low-density amorphous InGaZnO₄ (5.53 g/cm³), Ga atom (bonded to 4 O; 3.66 Å from the defect) (the lower in shift of 2 such) at an O vacancy holding one H (charge +1; as H on metal; the missing O was bonded to 3 Ga and 1 Zn; nearest metals Ga at 2.1 Å, Zn at 2.2 Å, Ga at 2.4 Å, Ga at 2.5 Å and Ga at 3.1 Å)
functional: r2SCAN meta-GGA
remark: not checked against measurements; a learned potential made the glass; the structure isn't a minimum in HSE06; without the cell's charged background, about 0.2 eV higher per unit of positive charge; with the core hole its sign may differ
initial-state Ga 1s core-level binding energy shift relative to the Ga average in the defect-free film: -0.14 eV
defect-induced initial-state shift in the Ga 1s binding energy of the same atom: 0.02 eV